Formula	Space group	System	Functional	Remark	Result
beta-Si3N4	-	iron dopant on a silicon site (Fe(Si)), charge -2, spin 2, about Cs symmetry, nucleus: Si with 4 N at 1.65 to 1.75 Å, 3.08 Å from the atom with the most spin	HSE06	-	atomic spin population (Voronoi partitioning) 0.011 electrons; integrated p spin density inside the atomic PAW sphere 0.003 electrons; N_d↑ − N_d↓ in the atom's PAW sphere 0.004 electrons
diamond cubic Si	Fd-3m	carbon at an interstitial site (C(i)), charge -1, spin 1/2, about Cs symmetry, nucleus: Si with 4 Si at 2.36 to 2.44 Å, 5.72 Å from the atom with the most spin	DD-PBE0 on HSE06 geometries	-	atomic spin population (Voronoi partitioning) 0.038 electrons
alpha-quartz SiO2	P3221	interstitial Fe, charge +1, spin 3/2, about C2 symmetry, nucleus: Si with 4 O at 1.59 to 1.65 Å, 2.73 Å from the atom with the most spin	HSE06	-	atomic spin population (Voronoi partitioning) -0.001 electrons; s contribution to the site's PAW-sphere spin magnetisation -0.001 electrons; integrated p spin density inside the atomic PAW sphere -0.001 electrons; N_d↑ − N_d↓ in the atom's PAW sphere -0.001 electrons
monoclinic HfO2	-	silicon–nitrogen defect pair (Si(Hf)–N(i)), charge 0, spin 1/2, about C1 symmetry, nucleus: Hf with 7 O at 2.00 to 2.19 Å, 3.07 Å from the atom with the most spin	PBEsol on HSE06 geometries	this charge is never the stable one	atomic spin population (Voronoi partitioning) 0.010 electrons
3C-SiC	-	vacancy–vacancy defect pair (V(C)–V(Si)), 3C polytype, charge +1, spin 3/2, about C3v symmetry, nucleus: Si with 4 C at 1.88 to 1.89 Å, 4.61 Å from the atom with the most spin, mean of 3 alike	PBEsol on HSE06 geometries	a state with opposed spins is lower; not HSE06's ground state	atomic spin population (Voronoi partitioning) 0.008 electrons
Si2N2O	Cmc21	C on N's site next to a vacancy of O, charge 0, spin 1/2, about C1 symmetry, nucleus: Si with 3 N at 1.74 to 1.76 Å, 3.9 Å from the atom with the most spin	HSE06	-	atomic spin population (Voronoi partitioning) 0.021 electrons; s contribution to the site's PAW-sphere spin magnetisation 0.004 electrons; integrated p spin density inside the atomic PAW sphere 0.007 electrons; N_d↑ − N_d↓ in the atom's PAW sphere 0.001 electrons